At the DFT-PBEsol level, wurtzite-structure AlN with 16.7% of its cation sites occupied by Gd ((0001) film at -3% biaxial strain, one quasi-random Al40Gd8N48 cell, single domain) (remark: the same calculation in r2SCAN+rVV10 missed its lab check) shows a piezoelectric modulus d$_{33}$,f of a laterally clamped film along the surface normal of 3.18 pm/V.

At the DFT-r2SCAN level, wurtzite-structure Al$_{0.75}$Sc$_{0.25}$N with 16.7% of its cation sites occupied by Ga ((0001) film at -3% biaxial strain, one quasi-random Al28Sc12Ga8N48 cell, single domain) (remark: the same calculation in r2SCAN+rVV10 missed its lab check) shows a piezoelectric modulus d$_{33}$,f of a laterally clamped film along the surface normal of 3.37 pm/V.

According to r²SCAN+rVV10, wurtzite AlN with Y on 33.3% of the cation sites ((0001) film at -3% biaxial strain, one quasi-random Al32Y16N48 cell, single domain) (remark: this method missed its lab check) has a piezoelectric modulus d$_{33}$,f of a laterally clamped film along the surface normal of 4.78 pm/V.

At the r²SCAN+rVV10 level, wurtzite-structure AlN with 33.3% of its cation sites occupied by Lu ((0001) film at 0% biaxial strain, one quasi-random Al32Lu16N48 cell, single domain) (remark: this method missed its lab check) shows a piezoelectric modulus d$_{33}$,f of a laterally clamped film along the surface normal of 9.46 pm/V.

At the r²SCAN+rVV10 level, wurtzite AlN with Ca on 16.7% of the cation sites and Zr on 16.7% of the cation sites ((0001) film at +3% biaxial strain, one quasi-random Al32Ca8Zr8N48 cell, single domain) (remark: this method missed its lab check) shows a piezoelectric modulus d$_{33}$,f of a laterally clamped film along the surface normal of 14.88 pm/V.

At the DFT-PBEsol level, cation-deficient wurtzite AlN with 2.08% of cation sites vacant to compensate Zr on 6.25% of cation sites ((0001) film at -1% biaxial strain, one quasi-random Al44Zr3N48 cell, single domain) (remark: the same calculation in r2SCAN+rVV10 missed its lab check) shows a piezoelectric modulus d$_{33}$,f of a laterally clamped film along the surface normal of 6.82 pm/V.

At the DFT-PBEsol level, Ga-doped polar orthorhombic Hf$_{0.5}$Zr$_{0.5}$O$_2$ (Pca2₁) with Ga on 12.5% of cation sites and charge-compensating vacancies on 3.12% of O sites ((001) film at 0% biaxial strain, one quasi-random Hf14Zr14Ga4O62 cell, single domain, axis 1 the long one and 3 along the polarization as counted from fluorite) (remark: not checked against measurements) shows a piezoelectric modulus d$_{33}$,f of a laterally clamped film along the surface normal of -3.56 pm/V.

At the r²SCAN+rVV10 level, Y-doped polar orthorhombic Hf$_{0.5}$Zr$_{0.5}$O$_2$ (Pca2₁) with Y on 12.5% of cation sites and charge-compensating vacancies on 3.12% of O sites ((111) film at 0% biaxial strain, one quasi-random Hf14Zr14Y4O62 cell, single domain, axis 1 the long one and 3 along the polarization as counted from fluorite) (remark: not checked against measurements) shows a piezoelectric modulus d$_{33}$,f of a laterally clamped film along the surface normal of 0.24 pm/V.